* YMn2In (space group R3m, #160): DFT (r2SCAN) (remark: doubtful: it relaxed to a cell whose proportions differ from the given one's by over 8%) electronic density of states near the Fermi level (within about 0.2 eV) 0.715 states/eV per atom, Fermi velocity averaged over the Fermi surface 3.012 10⁵ m/s, spin polarization ratio near the Fermi energy -48.33 %, maximum local spin moment 4.046 Bohr magnetons
* Sc2GeTe (space group P6_3/mmc, #194): hybrid DFT (HSE06) electronic density of states near the Fermi level (within about 0.2 eV) 0.116 states/eV per atom
* BaLaCu2Sn2 (space group P-3m1, #164): hybrid DFT (HSE06) electronic density of states near the Fermi level (within about 0.2 eV) 0.322 states/eV per atom
* Ti3S3Se2Te (space group R3, #146), P = 1 GPa: HSE06+D3(BJ) electronic density of states near the Fermi level (within about 0.2 eV) 0.147 states/eV per atom
* AlTiZnGa (space group Pmmm, #47): hybrid DFT (HSE06) electronic density of states near the Fermi level (within about 0.2 eV) 0.231 states/eV per atom, Fermi velocity averaged over the Fermi surface 8.112 10⁵ m/s, shear modulus (VRH average) 82.42 GPa, VRH Young's modulus 199.6 GPa, Hill-averaged Poisson ratio 0.211, longitudinal wave velocity of the polycrystalline aggregate 6.229 km s⁻¹
* BaZnAgGe2 (space group I-4m2, #119): r²SCAN+D3(BJ) electronic density of states near the Fermi level (within about 0.2 eV) 0.269 states/eV per atom
* TiMoCu (space group P4/nmm): optPBE-vdW electronic density of states near the Fermi level (within about 0.2 eV) 0.553 states/eV per atom
* TaRuNiCu (space group Pmmm), -2.4% biaxial strain in the (001) plane: MS0 electronic density of states near the Fermi level (within about 0.2 eV) 0.183 states/eV per atom, Fermi velocity averaged over the Fermi surface 4.324 10⁵ m/s, strain energy 23.59 meV/atom, average in-plane stress (tensile positive) -12.51 GPa
* CoNiCuAl2 (space group P3m1), +1.5% shear strain between [0001] and [1-100]: HISS electronic density of states near the Fermi level (within about 0.2 eV) 0.342 states/eV per atom, strain energy 0.434 meV/atom, τ_shear 0.734 GPa
* MoNb6In (space group Pm-3): WC (remark: doubtful) electronic density of states near the Fermi level (within about 0.2 eV) 0.767 states/eV per atom
* Zr3Sb (space group Pm-3m): DFT-PBEsol electronic density of states near the Fermi level (within about 0.2 eV) 1.358 states/eV per atom, Fermi velocity averaged over the Fermi surface 3.279 10⁵ m/s, direction-averaged ω_p 4.915 eV, (ρλ)_avg over directions 8.268 10⁻¹⁶ Ω m²
* NaCO3 (space group R-3c, #167): DFT-PBEsol electronic density of states near the Fermi level (within about 0.2 eV) 0.840 states/eV per atom
* ordered WGe0.2Si0.8 (space group P4/mmm, #123): DFT-PBEsol (remark: doubtful) electronic density of states near the Fermi level (within about 0.2 eV) 0.901 states/eV per atom
* W2VS3Se3 (space group Cm, #8): SCAN+rVV10 electronic density of states near the Fermi level (within about 0.2 eV) 0.360 states/eV per atom
* NbW2AlN4 (space group P3m1, #156): DFT-PBEsol electronic density of states near the Fermi level (within about 0.2 eV) 0.437 states/eV per atom
* Nb3Rh (space group Pm-3n), +2% biaxial strain in the (111) plane, other dimensions held: DFT (r2SCAN) electronic density of states near the Fermi level (within about 0.2 eV) 0.654 states/eV per atom, strain energy 19.02 meV/atom, average in-plane stress (tensile positive) 8.566 GPa
* L12 Fe3Pt (space group Pm-3m), -3% biaxial strain in the (111) plane: hybrid DFT (HSE06) electronic density of states near the Fermi level (within about 0.2 eV) 0.350 states/eV per atom, spin polarization ratio near the Fermi energy -51.62 %, maximum local spin moment 3.293 Bohr magnetons; vs observed: unstrained Fe3Pt (ordered fcc, Pm-3m): ordered moment = 2.7 μB (for Fe)
* Gd2BiO2 (space group I4/mmm, #139): BLYP+U electronic density of states near the Fermi level (within about 0.2 eV) 0.131 states/eV per atom, spin polarization ratio near the Fermi energy -0.91 %, maximum local spin moment 6.848 Bohr magnetons
* TiPtAu (space group I4mm, #107): DFT (r2SCAN) electronic density of states near the Fermi level (within about 0.2 eV) 0.431 states/eV per atom, Fermi velocity averaged over the Fermi surface 4.365 10⁵ m/s
* TaNi2Si2 (space group I4/mmm), on the lattice of HfNi2Si2: optB86b-vdW electronic density of states near the Fermi level (within about 0.2 eV) 0.471 states/eV per atom
* RuPt2Zn (space group P4/mmm, #123): DFT-PBEsol electronic density of states near the Fermi level (within about 0.2 eV) 0.922 states/eV per atom, Fermi velocity averaged over the Fermi surface 3.720 10⁵ m/s, shear modulus (VRH average) 85.07 GPa, VRH Young's modulus 229.4 GPa, elastic tensor component C11 312.7 GPa, elastic tensor component C12 246.4 GPa
* Ag3Al (space group P-6m2): hybrid DFT (HSE06) electronic density of states near the Fermi level (within about 0.2 eV) 0.149 states/eV per atom
* ScRuNiIn (space group F-43m): GAM electronic density of states near the Fermi level (within about 0.2 eV) 0.404 states/eV per atom, Fermi velocity averaged over the Fermi surface 3.519 10⁵ m/s, shear modulus (VRH average) 69.50 GPa, VRH Young's modulus 175.5 GPa, elastic tensor component C11 188.1 GPa, elastic tensor component C12 90.62 GPa
* AgCuSb2 (space group Amm2): DFT (r2SCAN) electronic density of states near the Fermi level (within about 0.2 eV) 0.366 states/eV per atom, Fermi velocity averaged over the Fermi surface 7.494 10⁵ m/s, direction-averaged ω_p 5.963 eV, (ρλ)_avg over directions 13.93 10⁻¹⁶ Ω m²
* MnFeAl2 (space group P4/mmm, #123), +1% (100) biaxial strain: r²SCAN-L electronic density of states near the Fermi level (within about 0.2 eV) 0.675 states/eV per atom, Fermi velocity averaged over the Fermi surface 2.785 10⁵ m/s, spin polarization ratio near the Fermi energy -57.89 %, maximum local spin moment 2.376 Bohr magnetons
* CdSc2Ag (space group P4/mmm, #123), same cell size and shape as CdY2Ag: SG4 electronic density of states near the Fermi level (within about 0.2 eV) 1.056 states/eV per atom, Fermi velocity averaged over the Fermi surface 2.909 10⁵ m/s
* W2MnRu (space group Fm-3m, #225): DFT-PBEsol electronic density of states near the Fermi level (within about 0.2 eV) 1.397 states/eV per atom, spin polarization ratio near the Fermi energy 42.28 %, maximum local spin moment 1.365 Bohr magnetons
* Zr4RuCu (space group Cmmm, #65): AM05 electronic density of states near the Fermi level (within about 0.2 eV) 0.635 states/eV per atom
* Mn2Fe2HfZrSi4 (space group C222, #21), +3.6% shear, axes [010] and [001]: hybrid DFT (HSE06) electronic density of states near the Fermi level (within about 0.2 eV) 0.282 states/eV per atom, spin polarization ratio near the Fermi energy -16.58 %, maximum local spin moment 3.587 Bohr magnetons, strain energy 5.500 meV/atom, τ_shear 3.264 GPa
* Fe2Pd3Ni (space group C2/m, #12): WC electronic density of states near the Fermi level (within about 0.2 eV) 0.912 states/eV per atom, spin polarization ratio near the Fermi energy -67.97 %, maximum local spin moment 3.039 Bohr magnetons
* SrMg5 (space group P6/mmm, #191), same cell size and shape as SrIn5: AM05 electronic density of states near the Fermi level (within about 0.2 eV) 0.497 states/eV per atom
* Si2CGe (space group P3m1, #156): DFT-PBEsol electronic density of states near the Fermi level (within about 0.2 eV) 0.259 states/eV per atom, Fermi velocity averaged over the Fermi surface 5.483 10⁵ m/s, direction-averaged ω_p 3.947 eV, basal-plane Drude plasma energy ħω_p 4.504 eV, ω_p ∥ c 2.482 eV, (ρλ)_avg over directions 19.41 10⁻¹⁶ Ω m²